First-principles data

Calculations on Ga3SiCN3 (space group Pm) with MS-B86bl yield a heat of formation of -0.4 eV/atom.
Calculations on CoPt2Cu2 (space group R3m) with r2SCAN yield a heat of formation of -0.1 eV/atom.
With HSE06, we obtain for Au$_{4}$In$_{3}$Sb$_{3}$ (space group P3m1) (remark: doubtful: it includes the strain energy of another functional's geometry) a heat of formation of -0.1 eV/atom.
With r2SCAN+SOC, we obtain for Ta2NbMo8 (space group C2/m) (remark: doubtful: it includes the strain energy of another functional's geometry) a heat of formation of -0.1 eV/atom.
Calculations on Nb3Hf2VGeSi2 (space group Amm2) with r2SCAN yield a heat of formation of -0.5 eV/atom.
Calculations on Mg$_{3}$TaTi$_{2}$Os$_{6}$ (space group Cmmm) with r2SCAN yield a heat of formation of -0.2 eV/atom.
Calculations on PdCd (space group P4/mmm) with PET-OMat-S (machine-learned potential) yield a heat of formation of -0.4 eV/atom.
With LDA, we obtain for Pd3C (space group R-3c) (remark: doubtful: it includes the strain energy of another functional's geometry) a heat of formation of 0.2 eV/atom.
With LDA, we obtain for Nb$_{5}$VMo$_{6}$Si$_{4}$ (space group C2) (remark: doubtful: it includes the strain energy of another functional's geometry) a heat of formation of -0.4 eV/atom.
With r2SCAN+D3(BJ), we obtain for W2ReS5Se (space group Cm) a heat of formation of -0.7 eV/atom.
In the lab, PbI2 (P-3m1) shows a formation enthalpy of -175.48 kJ/mol, or -0.60624 eV/atom (298 K). With HSE06, we obtain for PbI$_{2}$ (space group P3m1) (remark: doubtful: it includes the strain energy of another functional's geometry) a heat of formation of -0.8 eV/atom.
As measured, InAsO4 (phase not stated) has a formation enthalpy of -233.8 kcal/mol (298 K). Calculations on InAsO$_{4}$ (space group I4$_{1}$/amd) with GAM (remark: doubtful: it includes the strain energy of another functional's geometry) yield a heat of formation of -1.2 eV/atom.